Simulation summary

HSE06 predicts that trigonal Ge3 Se2 Te1 (P3m1, #156) (wavelength: 589) has a HSE06 refractive index at 589 nm of 5.19 and a birefringence at 589 nm from the HSE06 band structure of 0.908.
PBEsol predicts that the (310) surface of Hf4TaN4 (I4/m) has a work function φ of 2.84 eV.
vdW-DF3-opt2 gives rhombohedral Bi2 S2 Te1 (R3m, #160) a calculated density of 7.10 g cm⁻³ and a decomposition energy (negative if stable) of 13 meV atom⁻¹.
RPBE against the same mixture relaxed again predicts that tetragonal Co1 La1 Sb2 (P4/nmm, #129) (compare: mixture) has an energy above the competing-phase mixture (RPBE) of 47 meV atom⁻¹.
r²SCAN+rVV10 gives the (11-22) surface of Ti5CuSb3 (P63/mcm) a γ$_{surf}$ of 1.70 J/m^2.
r²SCAN+rVV10 predicts that a neutral vacancy on the nitrogen sublattice (V$_\text{N}$) in tetragonal La3 Mn1 N5 (I4/mcm, #140) (N-rich) has a formation energy E$_f$ of 0.08 eV.
HSE06+D3 gives rhombohedral Al1 Cd1 Sb1 Te1 (R3m, #160) a calculated minimum direct energy gap of 2.01 eV, a calculated density of 5.30 g cm⁻³ and a decomposition energy (negative if stable) of 17 meV atom⁻¹.
r²SCAN gives cubic Cr4 Mn1 S8 Zn1 (F$\bar{4}$3m, #216) a G-modulus of 42 GPa and an E of 109 GPa.
r²SCAN predicts that orthorhombic Co5 Cr1 Ti6 (Cmmm, #65) (remark: 70% if the elements aren't told apart) has an area fraction of the dominant facet family in the Wulff shape of 48 %.
r²SCAN+rVV10 gives cubic Ga1 In7 P8 (F$\bar{4}$3m, #216) an incompressibility of 72 GPa.
r²SCAN predicts that monoclinic Hf5 N6 Ta1 (C2/m, #12) has a volume of 11.4 Å³/atom.
r²SCAN+rVV10 predicts that orthorhombic La1 Pt1 Sn2 (Cmcm, #63) has a mean surface energy of the equilibrium morphology of 1.006 J/m^2, an area fraction of the dominant facet family in the Wulff shape of 49 %, a flatness of the Wulff polyhedron of 1.02, an elongation ratio of the Wulff shape of 1.2, a Wadell sphericity of the Wulff polyhedron of 0.94 and a formation energy E$_f$ of 5 nm NPs of -0.756 eV atom⁻¹.
r²SCAN+rVV10 gives monoclinic Cu1 In31 Se16 Sn16 (P2, #3) a calculated density of 5.50 g cm⁻³, a decomposition energy (negative if stable) of 73 meV atom⁻¹ and a cohesive energy of 3.16 eV atom⁻¹.
r²SCAN gives a neutral vacancy on the oxygen sublattice (V$_\text{O}$) in trigonal C2 O4 Ti9 (P$\bar{3}$c1, #165) a total magnetic moment change ΔM upon vacancy formation of 0.00 μB.
r²SCAN gives rutile HfO2 (P42/mnm) an incompressibility of 227 GPa. Measurements on HfO2 (PbCl2 type, Pnma) find a bulk modulus of 340 GPa.
r²SCAN+rVV10 predicts that monoclinic Ag3 F7 Hf1 (Cm, #8) has a calculated density of 6.86 g cm⁻³, a decomposition energy (negative if stable) of 28 meV atom⁻¹ and a cohesive energy of 4.54 eV atom⁻¹.
r²SCAN predicts that a boron interstitial (B$_\text{i}$) in tetragonal Ga2 La1 Mg6 (P4/mmm, #123) has an E$_b$ of one added B atom of -1.25 eV, a partial atomic volume of a single added B atom of 10.2 Å3 and a change in the cell's net magnetic moment due to a single boron interstitial of 0.00 μB.
the study of adsorption in BEEF-vdW (on RPBE's structures) gives tetragonal Ni2 Sb2 Sr1(1 1 4) surface (I4/mmm, #139) a BEEF-vdW ensemble uncertainty in the H adsorption energy of 0.13 eV, a BEEF-vdW ensemble uncertainty in the S adsorption energy of 0.21 eV and a spread of the difference between the H* and S* binding energies across the BEEF-vdW ensemble of 0.24 eV.
r²SCAN predicts that the (001) surface of Y3Ru2Au (P4/mmm) has a γ$_{surf}$ of 1.20 J/m^2.
r²SCAN gives the (320) surface of ZnTiN2 (Pna21) (remark: may be polar) a γ$_{surf}$ of 1.85 J/m^2.
r²SCAN predicts that cubic Fe1 Ir1 Mn2 (F$\bar{4}$3m, #216) has a volume of 13.6 Å³/atom.
r²SCAN gives a neutral Co vacancy in Fe4CoAl5 (P4/mmm) (Co-rich) a formation energy E$_f$ of 1.49 eV.
RPBE predicts that hexagonal Ge6 Mn6 Sc1(10$\bar{1}$1) surface (P6/mmm, #191) has a work function φ of 4.39 eV.
r²SCAN+rVV10 predicts that rhombohedral Sb1 Sn5 Te4 (R$\bar{3}$m, #166) has a mean surface energy of the equilibrium morphology of 0.41 J/m^2, an area fraction of the dominant facet family in the Wulff shape of 22 %, a flatness of the Wulff polyhedron of 1.01, an elongation ratio of the Wulff shape of 1, a Wadell sphericity of the Wulff polyhedron of 0.96 and a formation energy E$_f$ of 5 nm NPs of -0.117 eV atom⁻¹.
r²SCAN predicts that Mn3Al10 (P63/mmc) has a maximum on-site magnetic moment of 2.35 μB, a spontaneous magnetization of 0.00 T, a magnitude of the spin polarisation of the Fermi-level density of states of 0.00 % and a lowest energy among non-FM spin configurations, referenced to FM of -35 meV per magnetic atom.
HSE06 predicts that tetragonal Al4 Mn1 Se8 Zn1 (P$\bar{4}$, #81) has a calculated minimum direct energy gap of 3.25 eV.
HSE06 gives spinel Y$_2$CdS$_4$ (Fd$\bar{3}$m, #227) a volume of 25.4 Å³/atom.
r²SCAN gives cubic As1 Li1 Mg1 (F$\bar{4}$3m, #216) a total magnetic moment per atom of 0.00 Bohr magnetons per atom.
r²SCAN gives HfCrGe2 (Pbam) a maximum on-site magnetic moment of 2.60 μB, a spontaneous magnetization of 0.00 T and a magnitude of the spin polarisation of the Fermi-level density of states of 0.00 %.
r²SCAN predicts that GdNiGe3 (Cmmm) has a volume of 18.1 Å³/atom.
r²SCAN+rVV10 gives monoclinic F2 O1 Se1 (P2$_1$, #4) an enthalpy of formation of -1.39 eV atom⁻¹.
the study of a defect (r²SCAN+rVV10, against HSE06's band edges, with one trapped carrier's self-interaction removed) gives a substitutional arsenic impurity at the selenium site (As$_\text{Se}$) in monoclinic Cd2 Mg2 Se3 Te1 (C2, #5) a defect formation energy for a midgap Fermi level, minimized over the allowed atomic chemical potentials of 1.14 eV and a defect formation energy E$_f$ (most stable site, E$_F$ at mid-gap, growth conditions favoring the defect) of 1.14 eV.